Calculated properties

Q: What does r2SCAN+D3(BJ)-ATM give for the (10-10) surface of Sc2Zn2O5 (P-3m1) (5.5 Å film)?
A: The ionization potential (IP) is 6.63 eV.